With r2SCAN+D3(BJ), we obtain for an In_Si center (site 1 of 2) in orthorhombic SiAs2 in Pbam (1 in 16) a substitution energy of 0.84 eV.
With HISS, we obtain for a 2D sheet of ZrS2Br2 in C2/m (3 layers) a calculated band gap of 2.83 eV.
Calculations on a P_S center (site 1 of 6) in HfZrTiS6 in P3m1 (1 in 24) with DD-r2SCANH (remark: doubtful) yield a calculated widest gap near the Fermi level of 0.671 eV, a net spin moment of the cell of 0.000 μB and a largest spin moment on one atom of 0.000 μB.
Calculations on Sr2PtH6(110) in Cmce (7.7 Å film) with HSE yield an ionization potential of 4.52 eV.
With r2SCAN+D3(BJ), we obtain for a neutral V_O center (site 3 of 3) in KTaO3 in Cmmm (30-atom cell) (remark: doubtful: the moment doesn't fit the electron count, so bands are partly filled on this k-mesh) a net spin moment of the cell of 1.369 μB and a largest spin moment on one atom of 0.086 μB.
With GGA-PBEsol, we obtain for Al substituting for Co (next to 12 Co) in Co23B6 in Fm-3m (1 in 23) a lattice constant a of 10.29 Å, a mean distance from the doped site to its 12 nearest neighbours of 2.481 Å and a change in volume per atom of 0.575 %.
With GGA-PBEsol, we obtain for a neutral Te vacancy (site 2 of 2) in Cd4SeTe3 in P-4m2 (32-atom cell) a mean outward shift of the defect site's first shell of neighbours of -0.345 Å and a largest shift of a host atom of 1.082 Å.
With GGA-PBEsol, we obtain for YbPdPt4 in Cmmm (remark: doubtful: two programs disagree under PBEsol) a density of states within about 0.4 eV of the Fermi level of 0.704 states/eV per atom and an energy of mixing from YbPt5 and YbPd5 in the P6/mmm structure of 9.103 meV/atom.